{"compound": "La3IrS2", "space_group": "Immm", "method": "r²SCAN+rVV10", "elastic stiffness C11 [GPa]": 132, "elastic stiffness C12 [GPa]": 47.6, "elastic stiffness C13 [GPa]": 65.2, "elastic stiffness C22 [GPa]": 116, "elastic stiffness C23 [GPa]": 56.4, "elastic stiffness C33 [GPa]": 120}
{"compound": "La3Ni2Sn3", "space_group": "Cmcm", "method": "DFT-r2SCAN", "elastic stiffness C11 [GPa]": 122, "elastic stiffness C12 [GPa]": 60.1, "elastic stiffness C13 [GPa]": 48.8, "elastic stiffness C22 [GPa]": 96.8, "elastic stiffness C23 [GPa]": 37.6, "elastic stiffness C33 [GPa]": 124}
{"compound": "Sr2PdZn2", "space_group": "C2/m", "method": "DFT-r2SCAN", "elastic stiffness C11 [GPa]": 46.4, "elastic stiffness C12 [GPa]": 26.8, "elastic stiffness C13 [GPa]": 22.3, "elastic stiffness C22 [GPa]": 55.7, "elastic stiffness C23 [GPa]": 39.2, "elastic stiffness C33 [GPa]": 66.0}
{"compound": "TaW3", "space_group": "Immm", "method": "DFT-r2SCAN", "elastic stiffness C44 [GPa]": 149, "elastic stiffness C55 [GPa]": 116, "elastic stiffness C66 [GPa]": 121}
{"compound": "RhPt2Sn4", "space_group": "C2/m", "method": "DFT-r2SCAN", "elastic stiffness C44 [GPa]": 36.9, "elastic stiffness C55 [GPa]": 47.8, "elastic stiffness C66 [GPa]": 57.8, "elastic stiffness C15 [GPa]": -18.0, "elastic stiffness C25 [GPa]": 15.1, "elastic stiffness C35 [GPa]": 11.8}
{"compound": "SrMg2Au4", "space_group": "I4/mmm", "method": "DFT-r2SCAN", "elastic stiffness C11 [GPa]": 138, "elastic stiffness C12 [GPa]": 75.3, "elastic stiffness C13 [GPa]": 41.3, "elastic stiffness C33 [GPa]": 127, "elastic stiffness C44 [GPa]": 21.8, "elastic stiffness C66 [GPa]": 26.8}
{"compound": "NpB2O6", "space_group": "C2", "method": "r²SCAN+rVV10", "elastic stiffness C46 [GPa]": 31.2}
{"compound": "CuIn2Se2S2", "space_group": "C2", "method": "r²SCAN+rVV10", "elastic stiffness C11 [GPa]": 63.9, "elastic stiffness C12 [GPa]": 33.4, "elastic stiffness C13 [GPa]": 26.8, "elastic stiffness C22 [GPa]": 50.4, "elastic stiffness C23 [GPa]": 32.4, "elastic stiffness C33 [GPa]": 53.4}